DFT results

[HSE] rhombohedral WScNiLiO₆ (space group No. 146): theoretical minimum direct band gap = 4.32 eV, theoretical density = 6.12 g/cm³, energy above the lowest-energy combination of other phases = 49 meV atom⁻¹
[BEEF-vdW] Rh2PdGa4 (space group P4/mmm), interstitial H: H–host binding energy for a single guest atom = -0.71 eV, relaxation volume of one H interstitial = 2.5 Å3, net cell magnetic moment change ΔM for one added H atom = 0.00 Bohr magnetons